First-principles data

An ordered monolayer of the carboxylic acid C12H25NO2 (R-COOH → RCOO* + ½ H2, R = 11-aminoundecyl) on pristine Ni(111) was studied in optB88-vdW on rev-vdW-DF2 geometries (remark: this kind of calculation missed its lab check), where its packing density with the lowest energy per molecule (out of 3.85, 4.81 and 5.5) equals 4.81 molecules/nm².